PbSrInSbO6 in F-43m, no. 216
functional: HSE06
mean electron effective mass: 0.26 m_e

InScZnO4 in R3m, no. 160, +1% biaxial strain in the (0001) plane
functional: optB86b-vdW
mean electron effective mass: 0.26 m_e

BeAs2 in C2/c, no. 15, -0.8% biaxial strain in the (001) plane
functional: r2SCAN
remark: doubtful
mean electron effective mass: 0.40 m_e

Li3Ba2SrAsSb2 in Amm2, no. 38
functional: r2SCAN
mean electron effective mass: 0.37 m_e

In3Al2PSb4 in C2, no. 5, +3% biaxial strain in the (001) plane, other dimensions held
functional: HSE06
mean electron effective mass: 0.05 m_e

Be2Zn3S3Te2 in R3m, no. 160
functional: PBEsol
mean electron effective mass: 0.20 m_e

MgCuAlTe3 in Cm, no. 8
functional: WC
mean electron effective mass: 0.14 m_e

scandium oxybromide in Pmmn, no. 59
functional: rev-vdW-DF2
mean electron effective mass: 1.58 m_e

Sc2H2FBr3 in P3m1
functional: LDA
mean electron effective mass: 2.88 m_e

thiourea (CH4N2S) in Pnma, no. 62, +1.2% uniaxial strain along [001]
functional: rVV10
mean electron effective mass: 1.49 m_e

Al2AgAuO4 in P-6m2, no. 187
functional: r2SCAN
mean electron effective mass: 0.56 m_e

2H-WSe2 in P63/mmc, +1.12% shear strain between [11-20] and [1-100]
functional: rev-vdW-DF2
remark: doubtful
mean electron effective mass: 0.48 m_e

Mg4ZnSSe4 in P1, no. 1, -3% uniaxial strain along [001]
functional: BLYP
mean electron effective mass: 0.20 m_e

C9H5N in P-1, no. 2, +1.5% biaxial strain in the (001) plane
functional: AK13
mean electron effective mass: 4.17 m_e

AlBN2 in P3m1, no. 156
functional: PBEsol
mean electron effective mass: 0.49 m_e

CF2OS in P21/c, no. 14
functional: rMS-RPBEl
mean electron effective mass: 4.15 m_e

CuInGa4Se8 in P-42m, no. 111
functional: PBEsol
mean electron effective mass: 0.08 m_e

Cs2AgBiCl6 double perovskite in Fm-3m, -1.5% biaxial strain in the (001) plane
functional: SCAN+rVV10
mean electron effective mass: 0.37 m_e

CsKTeF6 in P312, no. 149
functional: PBEsol+D3(BJ)
mean electron effective mass: 1.97 m_e

AsNO in I212121, no. 24, on the lattice of PNO
functional: r²SCAN+D3(BJ)
mean electron effective mass: 0.42 m_e

BaSr3Zr4O12 in P-42m, +1% biaxial strain in the (001) plane, other dimensions held
functional: r2SCAN
mean electron effective mass: 0.65 m_e

C2H4S2 in Pna21, no. 33
functional: r²SCAN+D3(BJ)
mean electron effective mass: 2.35 m_e

Li2MgBeN2 in R3m, no. 160
functional: mTASK
mean electron effective mass: 0.36 m_e

Bi4Ta2O11 in P-1, no. 2
functional: PBEsol
remark: doubtful: two programs disagree under PBEsol
mean electron effective mass: 2.86 m_e